First-principles data

Crystal	Space group	Case	Functional	Remark	Migration barrier [eV]	Migration volume (positive if pressure raises the barrier) [Å³]
ZrSiO₄	I4₁/amd	Taᵢ diffusion, path: the lowest for long-range travel along one line, charge +2	HSE06	not checked against measurements	0.30	1.2